First-principles data

r2SCAN meta-GGA gives RuBa2OF6 (No. 9) a bulk modulus B0 of 65 GPa.
r2SCAN meta-GGA predicts that Fe5Nb2GeB2 (No. 127) has a ⟨V_Bader⟩(Nb) of 12.5 Å³, a ⟨V_Bader⟩(Fe) of 10.9 Å³, a ⟨V_Bader⟩(Ge) of 14.2 Å³ and a ⟨V_Bader⟩(B) of 8.4 Å³.
r2SCAN meta-GGA predicts that InZnRh (No. 189) has a shortest Rh–Zn bond length of 2.54 angstrom and a shortest Rh–In bond length of 2.77 angstrom.
r²SCAN+rVV10 gives La3AlTiSe7 (P63) a VB effective density of states at room temperature of 2e+20 cm^-3, an energy offset ΔE to the next same-spin valence band of 0.00 eV and an energy distance to the opposite-spin VBM of 1.36 eV.
r2SCAN meta-GGA gives MnK3H6 (No. 225) a shortest Mn–H bond length of 1.66 angstrom and a shortest K–H bond length of 2.51 angstrom.
r²SCAN+rVV10 shifted to the HSE06 gap gives Bi2PdCs2 (No. 63) a calculated energy difference ΔE (absorption onset minus band gap) of 0.28 eV, a direct absorption onset at α = 10 μm⁻¹ of 1.36 eV, an α_direct at λ = 589 nm of 42 per μm and a η_max of an ideal 0.5 μm thick solar cell (direct transitions only) of 23.8 %.
r2SCAN meta-GGA gives Ni2Pd5Au2 (P-1) an occupation n_3d per Ni atom of 8.6, an occupied Ni 3d band center relative to the Fermi level of -2.21 eV, an occupation n_4d per Pd atom of 9.4, an occupied Pd 4d band center relative to the Fermi level of -2.56 eV, an occupation n_5d per Au atom of 9.7 and an occupied Au 5d band center relative to the Fermi level of -4.31 eV.
r²SCAN+U shifted to the HSE06 gap predicts that Ba2NiF6 (P-3m1) has a long-wavelength refractive index of 1.60, a high-frequency relative permittivity of 2.55, an index of refraction at 589 nm of 1.61, a long-wavelength Δn of 0.004, a 589 nm birefringence of 0.005 and a reciprocal dispersive power of 84.
r²SCAN+rVV10 gives Bi4NiLa2 (No. 115) a real part of the relative permittivity at 633 nm of 1.5 and an imaginary permittivity ε″ at 633 nm of 7.8.
r2SCAN meta-GGA predicts that RbAg2C2O6 (No. 2) has a Fermi-level density of states of 0.21 per eV per atom.
r2SCAN meta-GGA predicts that Sc6YLa (No. 187) has a bare intraband plasma frequency ħω_p of 2.23 eV, a smallest eigenvalue of the unscreened plasma frequency tensor of 1.66 eV, an energy of the lowest plasmon mode of 7.82 eV, a −ε1/ε2 at 633 nm of 0.03, a solar absorptance at zero transmittance of 42 % and a daylight transmittance of a 10 nm film of 22 %.
r2SCAN meta-GGA gives V3W3Sn2 (R32) a 400–700 nm absorption cross section per volume of a sphere in water in the small-particle limit of 10 μm²/μm³ and a 700–1350 nm absorption cross section per volume of a sphere in water in the small-particle limit of 3.1 μm²/μm³.
r²SCAN+U+rVV10 predicts that VTl2Cl3F (No. 71) has an energy offset ΔE to the next same-spin valence band of 0.00 eV.
r2SCAN meta-GGA gives In2Rh4LaCa (No. 187) an imaginary part of the interband dielectric function at 3 eV of 12 and an imaginary part of the interband dielectric function at 5 eV of 6.0.
r2SCAN meta-GGA gives Sn3GaBa3 (No. 12) a principal component of the electric field gradient at the gallium site of -1.65 ×10²¹ V/m², an asymmetry parameter of the electric field gradient at Ga of 0.01, an abs(CQ) for Ga of 6.81 MHz and a frequency of the uppermost Ga NQR line of 3.40 MHz.
r2SCAN meta-GGA gives Zn3Pd2Zr (No. 191) a Zn–Zn nearest-neighbor distance of 2.52 angstrom, a shortest Pd–Zn bond length of 2.60 angstrom and a shortest Zr–Pd bond length of 2.91 angstrom.